Computed values

Ca5Cd3 (#123) / r2SCAN / ω_p 4.74 eV / rms electron group velocity at E_F 5.89 ×10⁵ m/s / ρλ 14.4 ×10⁻¹⁶ Ω m² / lowest free-carrier plasma energy 4.65 eV / largest principal plasma frequency 4.79 eV / ρλ along the most favorable axis 14.2 ×10⁻¹⁶ Ω m²
Sr4InS5 (#79) / r²SCAN+rVV10 / ω_p 1.53 eV / rms electron group velocity at E_F 4.04 ×10⁵ m/s / ρλ 85.8 ×10⁻¹⁶ Ω m² / lowest free-carrier plasma energy 0.23 eV / largest principal plasma frequency 2.62 eV / ρλ along the most favorable axis 29.0 ×10⁻¹⁶ Ω m²
Y8BiAs3Te4 (#166) / r²SCAN+rVV10 / ω_p 3.29 eV / rms electron group velocity at E_F 5.80 ×10⁵ m/s / ρλ 27.6 ×10⁻¹⁶ Ω m² / lowest free-carrier plasma energy 2.77 eV / largest principal plasma frequency 3.52 eV / ρλ along the most favorable axis 24.2 ×10⁻¹⁶ Ω m²
LiRu2B2 (#127) / r2SCAN / ω_p 3.72 eV / rms electron group velocity at E_F 3.54 ×10⁵ m/s / ρλ 14.3 ×10⁻¹⁶ Ω m² / lowest free-carrier plasma energy 3.56 eV / largest principal plasma frequency 3.81 eV / ρλ along the most favorable axis 14.1 ×10⁻¹⁶ Ω m²
BaAuGa3 (I4mm) / r2SCAN / ω_p 5.35 eV / rms electron group velocity at E_F 7.80 ×10⁵ m/s / ρλ 14.0 ×10⁻¹⁶ Ω m² / lowest free-carrier plasma energy 4.35 eV / largest principal plasma frequency 5.79 eV / ρλ along the most favorable axis 11.7 ×10⁻¹⁶ Ω m²
Ac2MgIrO6 (#14) / r2SCAN / ω_p 0.46 eV / rms electron group velocity at E_F 0.98 ×10⁵ m/s / ρλ 241 ×10⁻¹⁶ Ω m² / lowest free-carrier plasma energy 0.43 eV / largest principal plasma frequency 0.49 eV / ρλ along the most favorable axis 205 ×10⁻¹⁶ Ω m²
YSc3Au2 (Pmc21) / r2SCAN / ω_p 1.94 eV / rms electron group velocity at E_F 2.32 ×10⁵ m/s / ρλ 35.2 ×10⁻¹⁶ Ω m² / lowest free-carrier plasma energy 1.53 eV / largest principal plasma frequency 2.41 eV / ρλ along the most favorable axis 26.8 ×10⁻¹⁶ Ω m²
Ba2AgZn4Si3 (#115) / r2SCAN / ω_p 3.04 eV / rms electron group velocity at E_F 4.54 ×10⁵ m/s / ρλ 32.8 ×10⁻¹⁶ Ω m² / lowest free-carrier plasma energy 2.47 eV / largest principal plasma frequency 3.29 eV / ρλ along the most favorable axis 29.3 ×10⁻¹⁶ Ω m²
Cu2Au (I4/mmm) / r2SCAN / ω_p 8.32 eV / rms electron group velocity at E_F 11.3 ×10⁵ m/s / ρλ 8.10 ×10⁻¹⁶ Ω m² / lowest free-carrier plasma energy 8.13 eV / largest principal plasma frequency 8.69 eV / ρλ along the most favorable axis 7.57 ×10⁻¹⁶ Ω m²
NbZn3Ga3 (#166) / r2SCAN / ω_p 5.63 eV / rms electron group velocity at E_F 10.1 ×10⁵ m/s / ρλ 15.9 ×10⁻¹⁶ Ω m² / lowest free-carrier plasma energy 4.90 eV / largest principal plasma frequency 5.97 eV / ρλ along the most favorable axis 14.4 ×10⁻¹⁶ Ω m²
Cu2AsCl6 (#15) / r²SCAN+U+rVV10 / ω_p 0.50 eV / rms electron group velocity at E_F 0.84 ×10⁵ m/s / ρλ 177 ×10⁻¹⁶ Ω m² / lowest free-carrier plasma energy 0.18 eV / largest principal plasma frequency 0.77 eV / ρλ along the most favorable axis 76.1 ×10⁻¹⁶ Ω m²
Ca2NiSi3 (Fmmm) / r2SCAN / ω_p 3.28 eV / rms electron group velocity at E_F 4.69 ×10⁵ m/s / ρλ 22.5 ×10⁻¹⁶ Ω m² / lowest free-carrier plasma energy 2.16 eV / largest principal plasma frequency 3.93 eV / ρλ along the most favorable axis 16.2 ×10⁻¹⁶ Ω m²
π-Mg3FeAl9Si5 / r2SCAN / ω_p 3.05 eV / rms electron group velocity at E_F 5.30 ×10⁵ m/s / ρλ 30.1 ×10⁻¹⁶ Ω m² / lowest free-carrier plasma energy 2.91 eV / largest principal plasma frequency 3.12 eV / ρλ along the most favorable axis 29.9 ×10⁻¹⁶ Ω m²
NbGe (#63) / r2SCAN / ω_p 2.72 eV / rms electron group velocity at E_F 3.45 ×10⁵ m/s / ρλ 24.8 ×10⁻¹⁶ Ω m² / lowest free-carrier plasma energy 1.93 eV / largest principal plasma frequency 3.27 eV / ρλ along the most favorable axis 16.7 ×10⁻¹⁶ Ω m²
LaPtCuSn2 (P21/m) / r2SCAN / ω_p 4.90 eV / rms electron group velocity at E_F 7.16 ×10⁵ m/s / ρλ 15.3 ×10⁻¹⁶ Ω m² / lowest free-carrier plasma energy 3.90 eV / largest principal plasma frequency 5.39 eV / ρλ along the most favorable axis 12.8 ×10⁻¹⁶ Ω m²
Ba2InO (#63) / r²SCAN+rVV10 / ω_p 2.52 eV / rms electron group velocity at E_F 4.69 ×10⁵ m/s / ρλ 41.4 ×10⁻¹⁶ Ω m² / lowest free-carrier plasma energy 0.85 eV / largest principal plasma frequency 4.01 eV / ρλ along the most favorable axis 17.9 ×10⁻¹⁶ Ω m²